DFT results

P_Nb in a-NbN (mean of the per-site values) was studied in RPBE on r²SCAN geometries (remark: not checked against measurements; a learned potential made the glass; some hops don't start from their lowest state; sites were chosen for an easy hop of the host's atom), where its jump barrier into an adjacent niobium vacancy equals 0.86 eV.
Sb_Nb in a-NbN (mean of the per-site values) was studied in RPBE on r²SCAN geometries (remark: not checked against measurements; a learned potential made the glass; some hops end in hardly any well; sites were chosen for an easy hop of the host's atom), where its jump barrier into an adjacent niobium vacancy equals 0.72 eV and its Q − Q_self for the vacancy hop, with Nb as the self-diffusing atom (barrier difference less binding) equals -1.21 eV.